Relaxed structures from a DFT study of the reaction SiH3Cl* → SiH3* + Cl* on Si-terminated Mo3Si(110) precovered with 3.7 N(CH3)2 per nm²

They can include metastable forms and reference structures, such as a clean host or a free molecule. Learned potentials proposed many of the starting structures, and made any amorphous part.

A slab (C10H30Mo48N5Si24), relaxed in rev-vdW-DF2 with the first 32 atoms held:
117
Lattice="11.9807 0 0 -3.9936 11.2955 0 0 0 25" pbc="T T F"
Si 5.99 0 6
Si 9.984 1.412 6
Si 1.997 2.824 6
Si 5.99 4.236 6
Si -1.997 5.648 6
Si 1.997 7.06 6
Si 5.99 8.472 6
Si -1.997 9.884 6
Mo 0.499 0.706 6.865
Mo 3.494 0.706 6.865
Mo -0.499 3.53 6.865
Mo 8.486 3.53 6.865
Mo 4.493 6.354 6.865
Mo 7.488 6.354 6.865
Mo 0.499 9.178 6.865
Mo 3.494 9.178 6.865
Mo 7.987 0.706 7.729
Mo 5.99 2.118 7.729
Mo 3.994 3.53 7.729
Mo 1.997 4.942 7.729
Mo 0 6.354 7.729
Mo -1.997 7.766 7.729
Mo 7.987 9.178 7.729
Mo 5.99 10.589 7.729
Mo 1.498 2.118 8.594
Mo 10.483 2.118 8.594
Mo 6.489 4.942 8.594
Mo 9.485 4.942 8.594
Mo 2.496 7.766 8.594
Mo 5.491 7.766 8.594
Mo -1.498 10.589 8.594
Mo 1.498 10.589 8.594
Si 3.977 1.407 9.436
Si 7.988 2.83 9.449
Si -0.006 4.23 9.445
Si 3.998 5.658 9.428
Si 0.008 8.478 9.426
Si 3.984 9.879 9.422
Si -0.001 0.005 9.464
Si 7.997 7.051 9.454
Mo 9.449 0.621 10.32
Mo 6.529 0.778 10.323
Mo 5.425 3.451 10.312
Mo 2.542 3.625 10.322
Mo 1.445 6.257 10.306
Mo -1.433 6.421 10.332
Mo -2.542 9.146 10.331
Mo 6.537 9.228 10.322
Mo 0.002 2.133 11.141
Mo 5.98 6.345 11.129
Mo 3.995 7.754 11.133
Mo 1.986 9.184 11.126
Mo 0.004 10.611 11.145
Mo 2.002 0.711 11.169
Mo 9.982 3.527 11.154
Mo 7.986 4.939 11.178
Mo -0.431 7.917 11.993
Mo 4.411 10.443 11.982
Mo 4.461 2.053 12.085
Mo 7.524 2.153 12.054
Mo 3.542 5.022 12.11
Mo 8.481 7.768 12.059
Mo 7.525 10.619 12.115
Mo 0.405 4.848 12.161
Si 1.94 6.987 12.643
Si 9.918 1.363 12.716
Si 2.042 2.914 12.686
Si 5.941 4.166 12.69
Si -2.002 5.744 12.73
Si 6.031 -0.001 12.819
Si 6.016 8.473 12.828
Si -2.022 9.907 12.89
N 10.704 0.471 14.122
N -0.917 5.284 14.155
H 0.44 1.688 14.312
H 10.367 3.302 14.332
H 3.74 0.468 14.372
H 7.839 7.088 14.533
H -0.377 7.31 14.534
N 5.887 7.877 14.492
H 1.633 8.918 14.472
H 4.917 10.689 14.524
N -1.666 10.219 14.606
N 2.198 10.94 14.555
H 3.893 8.456 14.667
C -0.204 1.051 14.931
H 6.565 5.9 14.891
H 7.013 1.538 14.98
C -1.283 4.124 14.977
C 6.862 6.965 15.037
C 5.814 11.059 15.048
C 2.975 0.13 15.088
C -0.489 6.353 15.07
H 4.182 6.749 15.08
C 4.605 7.777 15.148
H 2.279 0.974 15.242
H -2.67 8.485 15.22
C 1.758 9.723 15.211
H 0.392 0.238 15.357
C 6.516 0.702 15.498
H 0.487 6.099 15.517
H 6.331 10.191 15.488
H -0.409 3.804 15.565
H 9.876 4.379 15.673
C -2.194 9.373 15.658
H 0.796 9.849 15.736
H 11.362 1.646 15.764
H 9.482 0.45 15.851
H -1.234 6.489 15.875
H 5.613 1.105 16
H 2.499 9.406 15.966
H 7.003 7.138 16.122
H -0.529 11.235 16.058
H 4.687 8.039 16.222
H 7.192 0.319 16.284
H -1.389 9.037 16.341
H -2.953 9.887 16.283
